DFT results

When monoclinic DyTiO<sub>3</sub>Cl (C2/m, no. 12) is calculated with hybrid DFT (HSE06) (remark: 4f moments left out), the magnetic moment per atom is 0.00 μB per atom.